Relaxed structures from a DFT study of an As vacancy near the interface of pseudomorphic Al0.25Ga0.75As on GaAs(001)

They can include metastable forms and reference structures, such as a clean host or a free molecule. Learned potentials proposed many of the starting structures, and made any amorphous part.

A periodic cell (Al12As95Ga84, net moment 1 μB), relaxed in HSE06:
191
Lattice="11.3359 0 0 0 11.3359 0 0 0 34.0223" pbc="T T T"
As 1.403 1.441 0.718
As 7.072 1.434 0.708
As 4.244 4.277 0.711
As 9.913 4.278 0.709
As 1.404 7.103 0.708
As 7.072 7.104 0.714
As 4.247 9.944 0.71
As 9.912 9.946 0.711
Ga 2.828 0.024 2.134
Ga 8.492 0.026 2.135
Ga 5.659 2.857 2.131
Ga 11.324 2.87 2.143
Ga 2.824 5.694 2.136
Ga 8.496 5.693 2.136
Ga 5.659 8.529 2.139
Ga 11.329 8.529 2.131
As 4.241 1.445 3.555
As 9.904 1.447 3.556
As 1.4 4.297 3.567
As 7.073 4.276 3.55
As 4.234 7.117 3.557
As 9.91 7.118 3.554
As 1.407 9.947 3.552
As 7.071 9.953 3.561
Ga 5.655 0.036 4.988
Ga 11.331 0.036 4.97
Ga 2.815 2.862 4.969
Ga 8.483 2.863 4.979
Ga 5.655 5.695 4.966
Ga 11.329 5.729 4.998
Ga 2.818 8.536 4.983
Ga 8.496 8.537 4.974
As 1.409 1.444 6.395
As 7.067 1.452 6.417
As 4.229 4.283 6.381
As 9.91 4.284 6.385
As 7.069 7.12 6.379
As 1.396 7.164 6.441
As 4.222 9.962 6.407
As 9.916 9.96 6.393
Ga 8.509 0.031 7.819
Ga 5.615 2.865 7.824
Ga 11.324 2.866 7.806
Ga 2.82 5.696 7.807
Ga 8.492 5.707 7.788
Ga 5.651 8.536 7.796
Ga 2.808 0.035 7.851
Ga -0.001 8.625 7.886
As 9.927 1.455 9.242
As 1.414 4.261 9.225
As 7.051 4.298 9.191
As 4.224 7.131 9.216
As 9.911 7.126 9.207
As 7.074 9.946 9.213
As 4.183 1.468 9.282
As 1.357 10.107 9.381
Ga 5.676 0.058 10.611
Ga 8.476 2.885 10.582
Ga 5.65 5.705 10.617
Ga 11.314 5.679 10.597
Ga 2.771 8.531 10.617
Ga 8.503 8.534 10.623
Ga 2.704 2.823 10.786
Ga 0.009 0.319 10.954
As 7.12 1.418 12.033
As 9.973 4.188 11.999
As 4.263 4.266 12.031
As 1.42 7.061 12.034
As 7.125 7.065 12.026
As 4.287 9.894 11.996
As 9.92 9.938 12.046
Ga 0.183 2.424 12.931
Ga 5.7 2.845 13.405
Ga 8.552 5.612 13.436
Ga 11.32 8.473 13.409
Ga 2.821 5.615 13.461
Ga 5.695 8.449 13.46
Ga 8.506 11.308 13.481
Ga 3.062 11.111 13.664
As 1.362 4.05 14.663
As 10.01 1.42 14.751
As 4.294 1.445 14.876
As 7.108 4.231 14.855
As 4.247 7.05 14.858
As 9.938 7.05 14.852
As 1.387 9.877 14.876
As 7.084 9.884 14.874
Ga 2.791 2.835 16.24
Ga 8.568 2.803 16.213
Ga 0.024 5.539 16.163
Ga 11.318 0.014 16.262
Ga 5.68 5.642 16.271
Ga 2.851 8.455 16.293
Ga 8.517 8.464 16.277
Ga 5.692 11.299 16.297
As 1.408 6.998 17.635
As 1.426 1.393 17.686
As 7.129 1.402 17.662
As 4.249 4.22 17.666
As 9.941 4.218 17.67
As 7.092 7.057 17.692
As 4.253 9.897 17.7
As 9.934 9.895 17.678
Ga 0.011 2.809 19.104
Ga 5.683 2.807 19.079
Ga 2.844 5.639 19.093
Ga 8.519 5.637 19.094
Ga 0.012 8.449 19.071
Ga 5.679 8.477 19.112
Ga 2.835 11.316 19.113
Ga 8.517 11.31 19.102
As 4.265 1.4 20.518
As 9.927 1.397 20.526
As 1.426 4.231 20.524
As 7.092 4.226 20.513
As 4.252 7.061 20.522
As 9.927 7.061 20.518
As 1.418 9.879 20.509
As 7.094 9.901 20.526
Ga 2.846 2.817 21.945
Ga 8.507 2.815 21.946
Al 0.009 5.65 21.937
Al 5.677 5.647 21.931
Ga 2.839 8.482 21.947
Ga 8.512 8.483 21.945
Al 0.007 11.307 21.93
Al 5.676 11.32 21.938
As 1.418 1.394 23.352
As 7.083 1.4 23.363
As 4.262 4.243 23.361
As 9.926 4.242 23.358
As 1.415 7.067 23.363
As 7.084 7.066 23.357
As 4.258 9.91 23.358
As 9.928 9.909 23.361
Ga 0.005 2.82 24.778
Ga 5.673 2.825 24.786
Ga 2.839 5.658 24.785
Ga 8.506 5.658 24.784
Ga 0.004 8.492 24.787
Ga 5.673 8.491 24.782
Ga 2.838 11.326 24.783
Ga 8.507 11.326 24.785
As 4.251 1.412 26.207
As 9.92 1.413 26.206
As 1.417 4.244 26.204
As 7.086 4.247 26.208
As 4.252 7.081 26.207
As 9.918 7.08 26.208
As 1.418 9.914 26.208
As 7.085 9.913 26.206
Al 0.002 -0.001 27.622
Ga 2.835 2.833 27.632
Ga 8.504 2.833 27.633
Al 0.002 5.666 27.621
Al 5.67 5.667 27.622
Ga 2.836 8.501 27.633
Ga 8.503 8.501 27.633
Al 5.669 11.335 27.622
As 1.409 1.417 29.047
As 7.078 1.417 29.046
As 4.253 4.26 29.046
As 9.921 4.26 29.046
As 1.409 7.085 29.046
As 7.077 7.084 29.046
As 4.253 9.928 29.047
As 9.921 9.928 29.046
Ga 2.832 0.008 30.471
Ga 8.501 0.008 30.471
Ga 5.665 2.842 30.471
Ga 11.334 2.842 30.47
Ga 2.832 5.676 30.47
Ga 8.5 5.676 30.471
Ga 5.666 8.51 30.47
Ga 11.334 8.511 30.471
As 4.244 1.431 31.894
As 9.914 1.43 31.894
As 1.411 4.264 31.893
As 7.078 4.265 31.894
As 4.246 7.098 31.894
As 9.912 7.099 31.893
As 1.41 9.934 31.896
As 7.079 9.931 31.893
Al 5.663 0.016 33.308
Al 11.331 0.021 33.314
Ga 2.827 2.851 33.319
Ga 8.497 2.851 33.317
Al 5.663 5.686 33.312
Al 11.331 5.685 33.308
Ga 2.83 8.519 33.318
Ga 8.496 8.519 33.319

A periodic cell (Al12As95Ga84, charge -1), relaxed in HSE06:
191
Lattice="11.3359 0 0 0 11.3359 0 0 0 34.0223" pbc="T T T"
As 1.413 1.413 0.733
As 7.08 1.413 0.719
As 4.255 4.256 0.724
As 9.921 4.257 0.72
As 1.413 7.082 0.718
As 7.08 7.082 0.727
As 4.257 9.922 0.72
As 9.923 9.923 0.724
Ga 2.847 0.001 2.159
Ga 8.502 0.004 2.154
Ga 5.667 2.832 2.154
Ga 11.323 2.834 2.159
Ga 2.831 5.67 2.153
Ga 8.502 5.666 2.158
Ga 0.003 8.501 2.153
Ga 5.667 8.505 2.158
As 4.272 1.409 3.586
As 9.897 1.426 3.586
As 1.418 4.245 3.567
As 7.082 4.246 3.574
As 4.243 7.091 3.575
As 9.926 7.08 3.575
As 1.415 9.927 3.567
As 7.087 9.925 3.574
Ga 0.004 0.016 4.995
Ga 5.703 0.007 5.038
Ga 2.83 2.819 4.995
Ga 8.466 2.828 5.039
Ga 0.002 5.653 5.004
Ga 5.66 5.662 4.992
Ga 2.831 8.519 5.004
Ga 8.51 8.509 4.993
As 1.417 1.417 6.424
As 4.25 4.228 6.405
As 9.925 4.225 6.426
As 1.417 7.086 6.407
As 7.084 7.085 6.389
As 4.245 9.947 6.426
As 9.919 9.943 6.405
As 7.085 1.418 6.522
Ga 2.839 5.65 7.813
Ga 8.488 5.653 7.809
Ga 5.681 8.518 7.809
Ga 11.33 8.521 7.814
Ga 2.837 0.026 7.887
Ga 8.605 0.027 7.937
Ga 5.564 2.808 7.937
Ga 11.333 2.809 7.886
As 7.109 4.208 9.234
As 1.399 4.281 9.243
As 4.295 7.044 9.191
As 9.874 7.127 9.191
As 1.434 9.89 9.244
As 7.061 9.963 9.234
As 10.131 1.33 9.438
As 4.038 1.505 9.438
Ga 5.607 0.043 10.637
Ga 8.562 2.792 10.637
Ga 5.693 5.641 10.63
Ga 11.297 5.727 10.585
Ga 2.872 8.444 10.586
Ga 8.476 8.53 10.63
Ga 2.438 2.923 11.056
Ga 0.396 11.249 11.056
As 7.085 1.417 12.041
As 9.954 4.264 12.008
As 1.417 7.085 12.034
As 7.085 7.085 12.033
As 4.215 9.907 12.008
As 4.247 4.285 12.052
As 9.922 9.887 12.052
Ga 0.453 2.918 13.019
Ga 2.381 11.253 13.021
Ga 8.569 0.041 13.44
Ga 5.6 2.794 13.44
Ga 8.492 5.632 13.443
Ga 5.677 8.539 13.443
Ga 2.88 5.724 13.47
Ga 11.289 8.447 13.47
As 4.03 1.318 14.634
As 10.139 1.518 14.633
As 7.068 4.207 14.834
As 1.449 4.282 14.833
As 1.385 9.888 14.833
As 7.103 9.963 14.834
As 9.876 7.046 14.879
As 4.293 7.126 14.879
Ga 5.564 0.024 16.136
Ga 8.605 2.811 16.139
Ga 11.325 0.032 16.185
Ga 2.844 2.803 16.188
Ga 11.327 5.648 16.254
Ga 5.686 5.652 16.26
Ga 2.842 8.523 16.257
Ga 8.483 8.519 16.262
As 1.415 1.416 17.649
As 7.083 1.417 17.55
As 4.248 4.227 17.645
As 9.924 9.946 17.645
As 9.921 4.229 17.668
As 1.415 7.084 17.66
As 7.083 7.084 17.683
As 4.251 9.944 17.668
Ga 8.466 0.006 19.032
Ga 5.702 2.829 19.032
Ga 2.828 0.016 19.078
Ga 0.005 2.818 19.078
Ga 2.832 5.654 19.066
Ga 8.509 5.661 19.081
Ga 0.001 8.517 19.065
Ga 5.661 8.51 19.08
As 4.272 1.426 20.489
As 9.896 1.408 20.488
As 1.417 4.246 20.507
As 7.086 4.245 20.502
As 4.243 7.081 20.5
As 9.926 7.091 20.5
As 1.417 9.925 20.507
As 7.083 9.925 20.502
Al 5.667 0.004 21.915
Al 11.322 0.001 21.909
Ga 2.848 2.835 21.918
Ga 8.502 2.831 21.923
Al 0.003 5.67 21.916
Al 5.667 5.667 21.911
Ga 2.83 8.501 21.924
Ga 8.503 8.505 21.92
As 1.412 1.413 23.335
As 7.08 1.413 23.35
As 4.258 4.257 23.349
As 9.923 4.256 23.344
As 7.08 7.081 23.342
As 4.254 9.923 23.344
As 9.922 9.923 23.349
As 1.412 7.081 23.351
Ga 2.83 0 24.765
Ga 8.501 0 24.772
Ga 0.004 2.835 24.765
Ga 5.669 2.835 24.772
Ga 2.835 5.669 24.772
Ga 8.501 5.668 24.768
Ga 5.668 8.502 24.768
Ga 11.335 8.502 24.772
As 4.248 1.416 26.198
As 9.921 1.419 26.198
As 1.417 4.251 26.2
As 7.086 4.252 26.2
As 4.252 7.087 26.2
As 9.917 7.085 26.2
As 1.417 9.92 26.2
As 7.084 9.918 26.201
Al 0 0.001 27.616
Al 5.666 0.001 27.616
Ga 2.833 2.834 27.626
Ga 8.503 2.835 27.626
Al -0.001 5.668 27.617
Al 5.668 5.669 27.617
Ga 2.834 8.503 27.627
Ga 8.501 8.502 27.627
As 1.412 1.413 29.046
As 7.08 1.413 29.045
As 4.255 4.256 29.044
As 9.924 4.256 29.046
As 1.412 7.081 29.045
As 7.08 7.081 29.046
As 4.255 9.925 29.046
As 9.924 9.925 29.044
Ga 2.833 0.001 30.474
Ga 8.503 0.001 30.474
Ga 0 2.834 30.474
Ga 5.667 2.835 30.474
Ga 2.834 5.668 30.473
Ga 8.501 5.669 30.473
Ga -0.001 8.503 30.473
Ga 5.668 8.502 30.473
As 4.248 1.419 31.901
As 9.921 1.416 31.901
As 1.416 4.251 31.899
As 7.084 4.252 31.899
As 4.252 7.085 31.899
As 9.917 7.087 31.899
As 1.417 9.92 31.899
As 7.085 9.919 31.899
Al 0.003 0 33.324
Al 5.668 0.001 33.318
Ga 2.83 2.835 33.334
Ga 8.501 2.835 33.328
Al 5.668 5.669 33.322
Al 11.334 5.669 33.318
Ga 2.835 8.502 33.328
Ga 8.501 8.503 33.332

A periodic cell (Al12As95Ga84, charge -2, net moment 1 μB), relaxed in HSE06:
191
Lattice="11.3359 0 0 0 11.3359 0 0 0 34.0223" pbc="T T T"
As 1.436 1.39 0.707
As 7.1 1.394 0.709
As 4.276 4.236 0.711
As 9.943 4.236 0.709
As 1.432 7.062 0.709
As 7.101 7.061 0.709
As 4.274 9.905 0.708
As 9.943 9.902 0.711
Ga 0.024 2.81 2.135
Ga 5.69 2.814 2.144
Ga 2.854 5.648 2.141
Ga 8.523 5.647 2.141
Ga 0.021 8.48 2.144
Ga 5.688 8.482 2.138
Ga 2.857 11.313 2.145
Ga 8.523 11.316 2.141
As 9.95 1.391 3.549
As 1.443 4.221 3.549
As 4.278 1.392 3.557
As 7.114 4.226 3.557
As 4.275 7.063 3.551
As 9.945 7.056 3.557
As 1.442 9.893 3.557
As 7.107 9.896 3.551
Ga 2.859 2.807 4.989
Ga 8.541 2.807 4.986
Ga 0.028 5.63 4.986
Ga 5.692 5.644 4.981
Ga 2.859 8.473 4.992
Ga 8.527 8.479 4.982
Ga 0.028 11.312 4.989
Ga 5.698 11.311 4.992
As 1.44 1.394 6.401
As 7.137 1.385 6.394
As 4.282 4.223 6.392
As 9.962 4.209 6.41
As 1.45 7.034 6.394
As 7.113 7.057 6.389
As 4.269 9.902 6.397
As 9.948 9.889 6.392
Ga 5.711 2.803 7.811
Ga 2.859 5.615 7.849
Ga 8.535 5.636 7.818
Ga 0.031 8.46 7.812
Ga 5.692 8.478 7.816
Ga 2.851 11.319 7.848
Ga 8.556 11.311 7.849
Ga 0.04 2.795 7.874
As 4.307 1.4 9.219
As 7.126 4.219 9.229
As 9.951 7.044 9.229
As 4.277 7.061 9.221
As 1.435 9.864 9.22
As 7.11 9.893 9.221
As 9.995 1.349 9.297
As 1.486 4.176 9.296
Ga 5.713 5.666 10.64
Ga 8.505 8.458 10.64
Ga 8.528 2.781 10.664
Ga 0.054 5.641 10.664
Ga 2.914 8.526 10.67
Ga 5.644 11.256 10.669
Ga 2.952 2.771 10.78
Ga 0.063 11.219 10.78
As 7.054 1.411 12.053
As 9.965 4.205 12.065
As 4.328 4.292 12.076
As 1.423 7.116 12.053
As 7.067 7.103 12.06
As 9.879 9.843 12.076
As 4.065 10.105 12.117
Ga 1.621 1.215 12.169
Ga 2.841 5.69 13.445
Ga 5.563 8.607 13.394
Ga 8.48 11.329 13.445
Ga 5.613 2.784 13.545
Ga 8.505 5.665 13.469
Ga 0.051 8.557 13.545
Ga 0.032 2.801 13.561
As 4.026 1.309 14.665
As 1.527 10.143 14.666
As 9.889 1.391 14.908
As 1.444 4.279 14.907
As 7.075 4.257 14.874
As 4.227 7.138 14.863
As 9.913 7.096 14.874
As 7.032 9.942 14.863
Ga 5.543 0.088 16.163
Ga 2.902 2.795 16.227
Ga 2.745 8.626 16.166
Ga 0.04 11.268 16.224
Ga 8.475 2.846 16.296
Ga 5.646 5.699 16.26
Ga 11.324 5.695 16.293
Ga 8.471 8.524 16.262
As 1.404 1.428 17.666
As 7.024 1.415 17.669
As 4.239 4.271 17.688
As 9.915 4.257 17.707
As 1.417 7.142 17.669
As 7.067 7.1 17.696
As 4.224 9.948 17.655
As 9.902 9.934 17.688
Ga 2.816 0.018 19.075
Ga 8.468 0.015 19.075
Ga 0.005 2.829 19.093
Ga 5.653 2.854 19.094
Ga 2.819 5.701 19.076
Ga 8.489 5.681 19.101
Ga 5.636 8.534 19.073
Ga 11.316 8.517 19.094
As 4.236 1.428 20.526
As 9.901 1.422 20.521
As 1.41 4.27 20.521
As 7.075 4.261 20.535
As 4.24 7.104 20.524
As 9.91 7.094 20.535
As 1.405 9.935 20.527
As 7.065 9.931 20.524
Al 5.654 0.013 21.931
Al 11.321 0.009 21.929
Ga 2.826 2.849 21.933
Ga 8.496 2.841 21.939
Al 5.656 5.683 21.93
Al 11.329 5.674 21.934
Ga 2.821 8.515 21.935
Ga 8.487 8.514 21.935
As 1.405 1.421 23.36
As 7.075 1.418 23.366
As 4.25 4.263 23.365
As 9.919 4.259 23.367
As 1.408 7.087 23.366
As 7.074 7.088 23.366
As 4.248 9.93 23.365
As 9.915 9.928 23.365
Ga 2.827 0.007 24.777
Ga 8.497 0.004 24.78
Ga 5.664 2.839 24.779
Ga 11.333 2.837 24.781
Ga 2.83 5.673 24.78
Ga 8.498 5.672 24.779
Ga 5.662 8.508 24.78
Ga 11.331 8.506 24.779
As 4.251 1.417 26.21
As 9.92 1.416 26.212
As 1.418 4.251 26.212
As 7.086 4.251 26.212
As 4.252 7.085 26.212
As 9.919 7.084 26.211
As 1.417 9.919 26.21
As 7.085 9.919 26.212
Al 5.669 -0.001 27.621
Ga 2.837 2.832 27.63
Ga 8.505 2.832 27.63
Al 0.002 5.666 27.621
Al 5.67 5.667 27.621
Ga 2.835 8.501 27.629
Ga 8.504 8.5 27.63
Al 0.002 11.334 27.622
As 1.419 1.406 29.048
As 7.088 1.406 29.048
As 4.263 4.249 29.048
As 9.931 4.248 29.049
As 1.419 7.074 29.048
As 7.087 7.074 29.049
As 4.262 9.917 29.048
As 9.93 9.916 29.048
Ga 0.009 2.826 30.472
Ga 5.677 2.826 30.471
Ga 2.842 5.66 30.471
Ga 8.51 5.66 30.471
Ga 0.008 8.493 30.471
Ga 5.676 8.494 30.471
Ga 2.842 11.328 30.471
Ga 8.51 11.328 30.471
As 4.265 1.405 31.893
As 9.932 1.403 31.895
As 1.431 4.238 31.895
As 7.098 4.238 31.894
As 4.264 7.072 31.894
As 9.932 7.072 31.894
As 1.43 9.905 31.893
As 7.098 9.906 31.894
Ga 2.851 2.819 33.322
Ga 8.517 2.82 33.322
Al 0.015 5.654 33.312
Al 5.683 5.654 33.312
Ga 2.848 8.488 33.322
Ga 8.517 8.487 33.322
Al 0.015 11.32 33.312
Al 5.683 11.322 33.312

A periodic cell (Al12As95Ga84, charge -3), relaxed in HSE06:
191
Lattice="11.3359 0 0 0 11.3359 0 0 0 34.0223" pbc="T T T"
As 1.437 1.388 0.697
As 7.102 1.391 0.706
As 4.278 4.234 0.705
As 9.946 4.233 0.704
As 1.434 7.059 0.706
As 7.103 7.059 0.702
As 4.277 9.902 0.703
As 9.945 9.901 0.705
Ga 0.028 2.806 2.132
Ga 5.691 2.811 2.143
Ga 2.857 5.644 2.14
Ga 8.525 5.645 2.138
Ga 0.023 8.479 2.143
Ga 5.692 8.478 2.136
Ga 2.857 11.313 2.138
Ga 8.526 11.313 2.141
As 4.276 1.389 3.547
As 9.956 1.387 3.542
As 1.446 4.215 3.542
As 7.115 4.224 3.547
As 4.28 7.058 3.544
As 9.946 7.054 3.547
As 1.445 9.894 3.547
As 7.111 9.89 3.544
Ga 2.861 2.801 4.992
Ga 8.544 2.805 4.978
Ga 0.029 5.626 4.977
Ga 5.695 5.639 4.983
Ga 2.865 8.474 4.983
Ga 8.531 8.475 4.984
Ga 0.033 11.309 4.991
Ga 5.695 11.305 4.984
As 1.443 1.391 6.401
As 7.135 1.382 6.368
As 4.286 4.217 6.387
As 9.957 4.213 6.397
As 1.452 7.035 6.368
As 7.116 7.053 6.386
As 4.276 9.893 6.389
As 9.953 9.884 6.387
Ga 5.722 2.792 7.807
Ga 2.857 5.623 7.832
Ga 8.536 5.634 7.829
Ga 0.041 8.447 7.807
Ga 5.698 8.472 7.825
Ga 2.861 11.309 7.848
Ga 8.546 11.313 7.832
Ga 0.032 2.802 7.868
As 4.332 1.383 9.202
As 7.128 4.211 9.231
As 4.283 7.046 9.217
As 9.959 7.042 9.231
As 1.451 9.837 9.201
As 7.124 9.887 9.217
As 9.972 1.352 9.265
As 1.482 4.198 9.264
Ga 2.931 2.739 10.714
Ga 8.541 2.788 10.681
Ga 0.046 5.628 10.681
Ga 5.707 5.649 10.656
Ga 2.938 8.519 10.682
Ga 8.521 8.463 10.656
Ga 0.096 11.238 10.713
Ga 5.65 11.232 10.682
Ga 1.389 1.444 12.042
As 7.059 1.405 12.056
As 9.965 4.205 12.103
As 4.3 4.26 12.059
As 1.429 7.111 12.055
As 7.076 7.094 12.061
As 9.91 9.87 12.059
As 4.078 10.092 12.138
Ga 5.574 8.596 13.374
Ga 8.503 0.002 13.454
Ga 5.601 2.774 13.545
Ga 2.832 5.668 13.454
Ga 8.506 5.664 13.465
Ga 0.06 8.569 13.545
Ga 0.074 2.761 13.582
As 4.028 1.294 14.687
As 1.541 10.142 14.686
As 9.873 1.416 14.94
As 1.42 4.298 14.941
As 7.066 4.257 14.876
As 4.226 7.135 14.859
As 9.913 7.105 14.876
As 7.036 9.944 14.859
Ga 5.555 0.097 16.17
Ga 2.9 2.805 16.223
Ga 2.737 8.616 16.172
Ga 0.03 11.271 16.22
Ga 8.457 2.842 16.309
Ga 5.639 5.7 16.256
Ga 11.329 5.714 16.306
Ga 8.471 8.531 16.259
As 1.402 1.43 17.67
As 7.018 1.418 17.697
As 4.236 4.274 17.7
As 9.907 4.266 17.711
As 7.066 7.103 17.698
As 1.413 7.15 17.698
As 4.228 9.945 17.658
As 9.899 9.937 17.7
Ga 2.816 0.019 19.069
Ga 8.469 0.017 19.083
Ga 0.001 2.833 19.088
Ga 5.644 2.857 19.105
Ga 2.817 5.701 19.084
Ga 8.486 5.684 19.102
Ga 5.635 8.535 19.073
Ga 11.313 8.527 19.105
As 4.23 1.427 20.539
As 9.903 1.426 20.531
As 1.406 4.269 20.531
As 7.072 4.265 20.546
As 4.242 7.105 20.535
As 9.907 7.096 20.546
As 1.406 9.943 20.539
As 7.063 9.931 20.535
Al 5.653 0.014 21.935
Al 11.322 0.015 21.936
Ga 2.82 2.848 21.937
Ga 8.496 2.844 21.939
Al 5.655 5.685 21.937
Al 11.327 5.676 21.938
Ga 2.821 8.518 21.936
Ga 8.485 8.515 21.939
As 1.404 1.423 23.374
As 7.075 1.419 23.371
As 4.248 4.262 23.371
As 9.918 4.26 23.375
As 1.408 7.088 23.371
As 7.074 7.089 23.376
As 4.247 9.931 23.374
As 9.915 9.93 23.371
Ga 2.827 0.007 24.782
Ga 8.497 0.005 24.782
Ga 5.664 2.84 24.78
Ga 11.332 2.839 24.786
Ga 2.83 5.673 24.782
Ga 8.498 5.673 24.782
Ga 5.662 8.509 24.783
Ga 11.331 8.507 24.78
As 4.252 1.417 26.215
As 9.919 1.416 26.217
As 1.419 4.252 26.218
As 7.086 4.251 26.216
As 4.252 7.085 26.217
As 9.92 7.084 26.216
As 1.416 9.919 26.215
As 7.085 9.919 26.217
Al 5.67 -0.001 27.623
Ga 2.837 2.832 27.632
Ga 8.504 2.832 27.631
Al 0.002 5.666 27.624
Al 5.67 5.666 27.623
Ga 2.836 8.5 27.631
Ga 8.504 8.5 27.631
Al 0.002 11.333 27.624
As 1.421 1.405 29.05
As 7.088 1.405 29.049
As 4.264 4.248 29.05
As 9.931 4.248 29.05
As 1.42 7.073 29.049
As 7.089 7.073 29.05
As 4.263 9.916 29.049
As 9.931 9.915 29.05
Ga 0.01 2.825 30.472
Ga 5.678 2.825 30.471
Ga 2.843 5.659 30.471
Ga 8.512 5.658 30.472
Ga 0.009 8.492 30.471
Ga 5.677 8.493 30.472
Ga 2.844 11.326 30.472
Ga 8.511 11.327 30.471
As 4.267 1.403 31.891
As 9.933 1.402 31.892
As 1.432 4.237 31.892
As 7.1 4.236 31.892
As 4.265 7.071 31.892
As 9.934 7.07 31.892
As 1.432 9.903 31.891
As 7.1 9.904 31.892
Ga 2.853 2.818 33.32
Ga 8.518 2.817 33.323
Al 0.017 5.652 33.311
Al 5.684 5.651 33.31
Ga 2.85 8.485 33.323
Ga 8.519 8.486 33.321
Al 0.016 11.318 33.308
Al 5.685 11.32 33.311

A periodic cell (Al12As95Ga84, charge +1), relaxed in HSE06:
191
Lattice="11.3359 0 0 0 11.3359 0 0 0 34.0223" pbc="T T T"
As 1.412 1.442 0.71
As 7.079 1.435 0.699
As 4.251 4.277 0.703
As 9.92 4.279 0.701
As 1.411 7.103 0.7
As 7.08 7.106 0.706
As 4.254 9.944 0.702
As 9.918 9.945 0.704
Ga 2.838 0.026 2.119
Ga 8.498 0.027 2.119
Ga -0.001 2.871 2.125
Ga 5.669 2.859 2.115
Ga 2.833 5.696 2.118
Ga 8.506 5.697 2.12
Ga 0.001 8.527 2.116
Ga 5.67 8.532 2.123
As 4.255 1.446 3.544
As 9.917 1.447 3.539
As 7.085 4.279 3.538
As 4.246 7.118 3.542
As 9.919 7.119 3.547
As 1.416 9.946 3.538
As 1.409 4.3 3.554
As 7.082 9.954 3.552
Ga 11.333 0.028 4.947
Ga 2.828 2.866 4.942
Ga 5.672 5.704 4.943
Ga 5.668 0.037 4.97
Ga 8.507 2.871 4.95
Ga 0.004 5.73 4.982
Ga 2.834 8.539 4.957
Ga 8.508 8.541 4.96
As 1.416 1.445 6.366
As 7.108 1.447 6.39
As 4.242 4.289 6.359
As 9.921 4.288 6.379
As 7.083 7.123 6.371
As 1.402 7.18 6.423
As 4.238 9.958 6.392
As 9.926 9.96 6.391
Ga 2.782 0.009 7.803
Ga 8.531 0.031 7.822
Ga 11.313 2.83 7.772
Ga 5.681 2.888 7.754
Ga 2.845 5.732 7.761
Ga 8.508 5.717 7.779
Ga 5.667 8.538 7.783
Ga 0.008 8.63 7.885
As 4.277 1.403 9.179
As 1.376 4.303 9.168
As 7.066 4.306 9.186
As 4.233 7.141 9.209
As 9.929 7.123 9.213
As 7.089 9.945 9.21
As 9.947 1.452 9.263
As 1.362 10.119 9.385
Ga 3.085 3.115 10.356
Ga 5.71 0.035 10.642
Ga 8.485 2.89 10.577
Ga 5.685 5.739 10.602
Ga 11.311 5.692 10.643
Ga 2.78 8.543 10.607
Ga 8.535 8.556 10.619
Ga 0.069 0.371 10.986
As 7.135 1.422 12.035
As 9.95 4.197 12.02
As 1.422 7.085 12.037
As 7.134 7.094 12.031
As 4.275 9.902 12.004
As 9.954 9.975 12.047
As 4.293 4.292 12.063
Ga 0.064 2.454 13.088
Ga 5.708 2.809 13.427
Ga 8.53 5.625 13.449
Ga 11.311 8.484 13.426
Ga 2.78 5.627 13.47
Ga 5.677 8.45 13.468
Ga 8.492 11.288 13.489
Ga 3.033 11.099 13.678
As 1.351 4.051 14.686
As 9.948 1.389 14.816
As 4.271 1.436 14.877
As 7.089 4.234 14.86
As 4.235 7.039 14.858
As 9.925 7.055 14.855
As 1.376 9.868 14.899
As 7.069 9.875 14.88
Ga 0.004 5.548 16.183
Ga 11.312 0.001 16.298
Ga 2.785 2.829 16.261
Ga 8.529 2.812 16.251
Ga 5.664 5.64 16.287
Ga 2.843 8.444 16.31
Ga 8.505 8.462 16.292
Ga 5.678 11.293 16.307
As 1.397 6.993 17.646
As 1.417 1.391 17.699
As 7.104 1.396 17.678
As 4.237 4.218 17.677
As 9.928 4.218 17.68
As 7.081 7.053 17.698
As 4.244 9.89 17.705
As 9.919 9.887 17.694
Ga 0 2.808 19.118
Ga 5.666 2.805 19.099
Ga 2.832 5.635 19.11
Ga 8.507 5.637 19.11
Ga 0 8.444 19.089
Ga 5.67 8.473 19.125
Ga 2.828 11.31 19.126
Ga 8.503 11.307 19.118
As 4.252 1.395 20.528
As 9.916 1.395 20.531
As 1.416 4.226 20.533
As 7.082 4.222 20.52
As 4.243 7.058 20.527
As 9.917 7.057 20.528
As 1.41 9.874 20.516
As 7.084 9.897 20.534
Al 0.001 5.647 21.948
Al 5.668 5.645 21.94
Al -0.001 11.305 21.937
Al 5.668 11.317 21.949
Ga 2.836 2.814 21.958
Ga 8.498 2.813 21.957
Ga 2.832 8.479 21.958
Ga 8.505 8.481 21.958
As 1.41 1.39 23.358
As 7.077 1.397 23.368
As 4.255 4.24 23.365
As 9.919 4.239 23.364
As 1.409 7.064 23.367
As 7.077 7.062 23.361
As 4.252 9.907 23.363
As 9.922 9.907 23.366
Ga 0 2.818 24.784
Ga 5.668 2.823 24.791
Ga 2.835 5.656 24.79
Ga 8.501 5.656 24.789
Ga 0 8.49 24.791
Ga 5.668 8.489 24.787
Ga 2.833 11.324 24.789
Ga 8.502 11.324 24.79
As 4.247 1.41 26.208
As 9.917 1.41 26.208
As 1.414 4.241 26.205
As 7.083 4.244 26.209
As 4.248 7.079 26.208
As 9.915 7.078 26.209
As 1.415 9.912 26.209
As 7.082 9.911 26.208
Ga 2.833 2.832 27.632
Ga 8.503 2.832 27.633
Al 0.001 5.665 27.621
Al 5.668 5.666 27.622
Ga 2.835 8.5 27.633
Ga 8.502 8.5 27.633
Al 0.001 11.334 27.622
Al 5.668 11.334 27.622
As 1.41 1.415 29.045
As 7.078 1.415 29.045
As 4.253 4.259 29.044
As 9.921 4.259 29.045
As 1.41 7.083 29.045
As 7.078 7.083 29.045
As 4.253 9.927 29.045
As 9.921 9.927 29.044
Ga 2.833 0.008 30.465
Ga 8.503 0.008 30.465
Ga 0 2.841 30.465
Ga 5.668 2.842 30.465
Ga 2.835 5.676 30.465
Ga 8.502 5.676 30.465
Ga 0 8.511 30.466
Ga 5.668 8.51 30.465
As 4.248 1.43 31.888
As 9.918 1.429 31.89
As 1.415 4.263 31.888
As 7.082 4.265 31.889
As 4.249 7.097 31.889
As 9.916 7.098 31.888
As 1.414 9.934 31.891
As 7.083 9.931 31.888
Al 0.001 0.021 33.305
Al 5.668 0.017 33.298
Ga 2.834 2.852 33.307
Ga 8.503 2.852 33.306
Al 0.001 5.685 33.297
Al 5.669 5.687 33.302
Ga 2.835 8.52 33.306
Ga 8.502 8.52 33.307
